According to r2SCAN, In6P5As (C2) has a hole conductivity effective mass (directional harmonic mean) of 0.144 m_e.
According to vdW-DF, a palladium atom occupying a nickel lattice site (PdNi) in Al<sub>10</sub>MoNi (R-3) (1/4 substitution) has a near-Fermi-level density of states (DOS, window half-width ≈ 0.4 eV) of 0.494 states/eV per atom.
According to HSE06, a (10-10)-oriented AlAuHf surface (P-62m) (film thickness 11.7 Å) has a theoretical energy band gap of 0.00 eV.
At the PBEsol level, GeS<sub>2</sub>SiY<sub>4</sub> (I-4m2) (remark: without LO-TO splitting) shows a highest optical phonon frequency at Γ of 299 cm-1.